beta-trisilicon tetranitride, ε = +2% along [1-100], all other strain components zero by DFT-PBE -> average distance from each atom to its closest neighbor 1.755 Å, min. Si–1NN distance 1.754 Å, maximum distance from Si to its first-shell neighbors 1.766 Å
Ga3TeSeS, sheet, +1.5% biaxial strain in its plane by DFT-r2SCAN -> average distance from each atom to its closest neighbor 2.444 Å, thickness d from the bottommost to the topmost atom 5.148 Å, min. Te–1NN distance 2.642 Å, maximum distance from Te to its first-shell neighbors 2.685 Å
PbBr2 (lead dibromide) (P42/mnm), (001) biaxial strain, ε∥ = +1%, ε⊥ = 0 by DFT-PBEsol -> average distance from each atom to its closest neighbor 3.020 Å, min. Br–1NN distance 3.020 Å, maximum distance from Br to its first-shell neighbors 3.029 Å
PtNiTe2 (P-3m1), ε = +1.5% along [1-100], all other strain components zero by DFT-PBE -> average distance from each atom to its closest neighbor 2.718 Å, min. Te–1NN distance 2.726 Å, maximum distance from Te to its first-shell neighbors 2.834 Å
C14 YOs2 (P63/mmc), -4.5% biaxial strain in the (0001) plane, other dimensions held by DFT-r2SCAN -> average distance from each atom to its closest neighbor 2.665 Å, min. Os–1NN distance 2.462 Å, maximum distance from Os to its first-shell neighbors 2.680 Å
Fe2CoPd (Amm2), in the Fe2CoNi lattice by DFT-PBE -> average distance from each atom to its closest neighbor 2.431 Å, average nearest-neighbor distance at the 12-coordinate Pd site 2.555 Å
HfTi2Se6, two-dimensional (2D) nanosheet, +2.4% in-plane uniaxial strain perpendicular to the shortest lattice vector by DFT-PBEsol -> average distance from each atom to its closest neighbor 2.561 Å, thickness d from the bottommost to the topmost atom 3.096 Å, min. Hf–1NN distance 2.625 Å, maximum distance from Hf to its first-shell neighbors 2.644 Å, in-plane transverse strain -0.586 %
Ni2Cu3 (C2/m), +1.5% biaxial strain in the (100) plane, other dimensions held by DFT-PBEsol -> average distance from each atom to its closest neighbor 2.478 Å, min. Ni–1NN distance 2.467 Å, maximum distance from Ni to its first-shell neighbors 2.546 Å
TiSi3O8 (Fmm2), on the lattice of GeSi3O8 by DFT-r2SCAN -> average distance from each atom to its closest neighbor 1.604 Å, average nearest-neighbor distance at the 4-coordinate Ti site 1.773 Å
NiAsSe3 (C2/m), +3% shear strain between [100] and [010] by rev-vdW-DF2 -> average distance from each atom to its closest neighbor 2.438 Å, min. Se–1NN distance 2.399 Å, maximum distance from Se to its first-shell neighbors 2.678 Å
Ta2O5 (tantalum(V) oxide) (Cm), +3% [010]/[001] shear strain by DFT-r2SCAN -> average distance from each atom to its closest neighbor 1.936 Å, min. Ta–1NN distance 1.861 Å, maximum distance from Ta to its first-shell neighbors 2.378 Å
HfZrTa3NbC6 (Cm), +2.25% uniaxial strain along [001], other dimensions held by DFT-r2SCAN -> average distance from each atom to its closest neighbor 2.236 Å, min. Nb–1NN distance 2.231 Å, maximum distance from Nb to its first-shell neighbors 2.326 Å
ordered InAs0.5Sb0.5 (P3m1), in the Ga2AsSb lattice by DFT-PBE -> average distance from each atom to its closest neighbor 2.557 Å, average nearest-neighbor distance at the 4-coordinate In site 2.597 Å
ZrTi5N6 (C2/m), +2.4% uniaxial strain along [010], other dimensions held by DFT-PBEsol -> average distance from each atom to its closest neighbor 2.091 Å, min. Zr–1NN distance 2.193 Å, maximum distance from Zr to its first-shell neighbors 2.211 Å
PtPdS4, two-dimensional (2D) nanosheet, under an in-plane biaxial strain of -1.5% by DFT-PBEsol -> average distance from each atom to its closest neighbor 2.362 Å, thickness d from the bottommost to the topmost atom 2.510 Å, min. Pt–1NN distance 2.362 Å, maximum distance from Pt to its first-shell neighbors 2.362 Å
hexagonal graphite (carbon), +1.12% [1-100]/[11-20] shear strain by rVV10 -> average distance from each atom to its closest neighbor 1.421 Å, min. C–1NN distance 1.421 Å, maximum distance from C to its first-shell neighbors 1.431 Å